Computed values

According to HSE06, WRh in Pmma (+2.4% biaxial (010) strain at constant perpendicular cell length) has a density of states within about 0.2 eV of the Fermi level of 0.622 states/eV per atom, a mean Fermi velocity of 5.798 10⁵ m/s, an energy relative to the unstrained cell of 39.01 meV/atom and a mean in-plane stress, positive in tension of 16.73 GPa.

According to r2SCAN, ZrTiSi2 in Pmn21 has a density of states within about 0.2 eV of the Fermi level of 0.272 states/eV per atom.